Computed values

[DFT (r2SCAN)] Ba2BiTaO6 (R-3), Re substituting for Ta, 1 in 4 (remark: doubtful): energy of substitution = 5.84 eV
[rVV10] orthorhombic SiS₂ (Ibam, #72), Mg_Si center, 1 out of 12: energy of substitution = 1.41 eV
[hybrid DFT (HSE06)] Zr₂N₂Te (P6₃/mmc, #194), Bi_Te center, 1 out of 6 (remark: doubtful: it includes the strain energy of another functional's geometry): energy of substitution = 1.73 eV
[hybrid DFT (HSE06)] Ni₃Au₃Te₈ (R3̄m, #166), Cu_Au center (6-fold site), 1 out of 6: energy of substitution = -0.14 eV
[DFT (r2SCAN)] LaZrSi (P4/nmm, #129), Ta_Zr center, 1 out of 8: energy of substitution = 0.43 eV
[DFT-PBEsol] V₄AgTe₈ (I4̄m2, #119), I_Te center (4-fold site), 1 out of 16: energy of substitution = -0.24 eV
[DFT-PBEsol] Ca₈Sb₅Te (I4̄, #82), Sn_Sb center (site 1 of 2), 1 out of 10: energy of substitution = 1.29 eV
[MACE-MPA-0 (machine-learned potential)] TiMo₃S₇Se (Pm, #6), Cl_S center (site 6 of 7), 1 out of 28 (remark: doubtful: it includes the strain energy of another functional's geometry): energy of substitution = -0.67 eV
[DFT-PBEsol] Bi2WO6 (Aea2), Mo substituting for W, 1 in 4 (remark: doubtful: two programs disagree under PBEsol): energy of substitution = 0.85 eV
[DFT-PBEsol] CuAl2-type Ta₂Ni (I4/mcm, #140), Li_Ni center, 1 out of 8: energy of substitution = 2.53 eV
[HSE06+D3(BJ)] InSb₂Se₃ (P3̄m1, #164), Pb_Sb center (3-fold site), 1 out of 12: energy of substitution = 0.53 eV
[DFT-PBEsol] Ti2TaCo8Al (Pmm2), Nb substituting for Ti (next to 2 Al, 12 Co and 2 Ti), 1 in 4: energy of substitution = 0.38 eV
[DFT (r2SCAN)] AuAgS4 (P2/c), P substituting for S (site 1 of 2), 1 in 16: energy of substitution = 0.63 eV
[DFT (r2SCAN)] Ti₈SiC₃ (R3̄m, #166), Ta_Ti center (3-fold site), 1 out of 16: energy of substitution = 0.39 eV
[DFT-PBEsol] Y₅Ge₃ (P6₃/mcm, #193), Au_Ge center, 1 out of 12: energy of substitution = 0.97 eV
[r2SCAN+D3(BJ)] InGa₄Al₃Se₈ (P3m1, #156), Ge_Al center (site 1 of 3), 1 out of 12: energy of substitution = 2.17 eV
[r2SCAN+rVV10] Ta2GaC MAX phase (P63/mmc), As substituting for Ga, 1 in 8 (remark: doubtful): energy of substitution = 0.54 eV
[hybrid DFT (HSE06)] Gd₂O₃ (Ia3̄, #206), P_O center, 1 out of 24: energy of substitution = 6.79 eV
[hybrid DFT (HSE06)] Ti₃MoRu₂ (P4/mmm, #123), Au_Ru center, 1 out of 8: energy of substitution = 1.18 eV
[PET-OMat-S (machine-learned potential)] rhombohedral Mn₅Al₈, Mo_Al center (next to 8 Al and 3 Mn), 1 out of 16: energy of substitution = 0.09 eV
[PBEsol+D3(BJ)] As₂SSe₂ (P1̄, #2), Sn_As center (next to 3 Se), 1 out of 12 (remark: doubtful: it includes the strain energy of another functional's geometry): energy of substitution = -0.54 eV
[DFT-PBEsol] V₃Te (Pm3̄n, #223), Ta_V center, 1 out of 24: energy of substitution = 0.59 eV
[rVV10] GeAs₂Te₄ (R3̄m, #166), Rh_Te center (3-fold site), 1 out of 16 (remark: doubtful): energy of substitution = 0.01 eV
[GAM] Y₂RuAgC (P4/mmm, #123), Cu_Ag center, 1 out of 6 (remark: doubtful: it includes the strain energy of another functional's geometry): energy of substitution = 0.18 eV